Simulation summary

[DFT (PBEsol)] Si₂CGe(110) surface (Pmn2₁), 9.2 Å thick film: γ_surf = 1.46 J m-2
[MACE-MPA-0 (machine-learned potential)] rock-salt CdTe (Fm-3m), (110) surface, 8.6 Å film: γ_surf = 0.21 J m-2
[r2SCAN meta-GGA] Ga₂AlAsSb₂(112̄0) surface (P3m1), 4.2 Å thick film: γ_surf = 0.47 J m-2
[DFT (PBEsol)] GaAlSb2 (P3m1), (11-20) surface, 4.3 Å film: γ_surf = 0.49 J m-2
[MACE-MPA-0 (machine-learned potential)] AgCuAl2 (R3m), (11-20) surface, 4.3 Å film: γ_surf = 0.96 J m-2
[DFT (PBEsol)] NaHg(001) surface (Cmcm), 8.0 Å thick film (remark: doubtful: it includes the strain energy of another functional's geometry): γ_surf = 0.32 J m-2
[DFT (PBE)] InGa₄As₅(100) surface (Imm2), 6.2 Å thick film: γ_surf = 0.57 J m-2
[SevenNet-l3i5 (machine-learned potential)] Cu2Al3 (P-3m1), (0001) surface, 5.0 Å film: γ_surf = 1.27 J m-2
[DFT-LDA] LiC (Immm), (100) surface, 10.9 Å film (remark: doubtful: it includes the strain energy of another functional's geometry): γ_surf = 0.61 J m-2
[PET-OMAD-S (machine-learned potential)] MgCd₄SSe₄(100) surface (Imm2), 6.4 Å thick film: γ_surf = 0.41 J m-2
[PET-OMat-S (machine-learned potential)] AlCu (R-3m), (10-10) surface, 4.8 Å film: γ_surf = 1.06 J m-2
[PET-MAD-S 1.6 (machine-learned potential)] Ga₃Al₂P₅(112̄0) surface (R3m), 5.8 Å thick film: γ_surf = 0.99 J m-2